Calculated properties

Se2S (space group C2), at 600 K | r2SCAN+rVV10 | cubic forces at classical thermal displacements percent of harmonic: 27 | four phonon percent of heat carrying phonons scattering: 20 | tunnelling percent of conductivity: 11
monoclinic MnSnSe4 (space group P2/m), T = 600 K | r2SCAN+rVV10 | cubic forces at classical thermal displacements percent of harmonic: 29 | four phonon percent of heat carrying phonons scattering: 10 | tunnelling percent of conductivity: 2
tetragonal NaBa2AgO4 (space group P4/mmm), T = 300 K | r2SCAN meta-GGA | cubic forces at classical thermal displacements percent of harmonic: 18 | four phonon percent of heat carrying phonons scattering: 8 | tunnelling percent of conductivity: 5
Cu4NiSi2S7 (space group P1), at 300 K | r2SCAN meta-GGA | cubic forces at classical thermal displacements percent of harmonic: 20 | four phonon percent of heat carrying phonons scattering: 13
orthorhombic SiSe2 (space group Ibam), at 600 K | r2SCAN+rVV10 | cubic forces at classical thermal displacements percent of harmonic: 22 | four phonon percent of heat carrying phonons scattering: 30 | tunnelling percent of conductivity: 6
monoclinic BaSrCa2Te4 (space group P2/m), T = 300 K | r2SCAN+rVV10 | cubic forces at classical thermal displacements percent of harmonic: 20 | four phonon percent of heat carrying phonons scattering: 10 | tunnelling percent of conductivity: 3
rhombohedral Zn3InGaO6 (space group R3m), T = 600 K | r2SCAN meta-GGA | cubic forces at classical thermal displacements percent of harmonic: 26 | four phonon percent of heat carrying phonons scattering: 14 | tunnelling percent of conductivity: 4
orthorhombic SrAl2Se2S2 (space group Cccm), T = 300 K | r2SCAN+rVV10 | cubic forces at classical thermal displacements percent of harmonic: 17 | four phonon percent of heat carrying phonons scattering: 7 | tunnelling percent of conductivity: 5
Cs2Ge2S5 (space group C2/c), at 300 K | r2SCAN+rVV10 | cubic forces at classical thermal displacements percent of harmonic: 20 | four phonon percent of heat carrying phonons scattering: 14 | tunnelling percent of conductivity: 33
pyrolusite (MnO2), T = 600 K | r2SCAN+U | cubic forces at classical thermal displacements percent of harmonic: 17 | four phonon percent of heat carrying phonons scattering: 8 | tunnelling percent of conductivity: 1
orthorhombic InOBr (space group Pmmn), T = 600 K | r2SCAN+rVV10 | cubic forces at classical thermal displacements percent of harmonic: 24 | four phonon percent of heat carrying phonons scattering: 29 | tunnelling percent of conductivity: 6
CuFe2InSe4 (space group I-42m), at 300 K | r2SCAN meta-GGA | cubic forces at classical thermal displacements percent of harmonic: 23 | four phonon percent of heat carrying phonons scattering: 18 | tunnelling percent of conductivity: 2
LuNiO3 (space group P21/c), at 300 K | r2SCAN+U | cubic forces at classical thermal displacements percent of harmonic: 16 | four phonon percent of heat carrying phonons scattering: 8 | tunnelling percent of conductivity: 7
monoclinic SiS2 (space group P2_1/c), T = 600 K | r2SCAN+rVV10 | cubic forces at classical thermal displacements percent of harmonic: 22 | four phonon percent of heat carrying phonons scattering: 19 | tunnelling percent of conductivity: 7
Sr2MgSb2 (space group Cmc21), at 600 K | r2SCAN+rVV10 | cubic forces at classical thermal displacements percent of harmonic: 26 | four phonon percent of heat carrying phonons scattering: 11 | tunnelling percent of conductivity: 13
hexagonal Pr3WO6(BO3) (space group P6_3), T = 300 K | r2SCAN meta-GGA | cubic forces at classical thermal displacements percent of harmonic: 14 | four phonon percent of heat carrying phonons scattering: 9 | tunnelling percent of conductivity: 16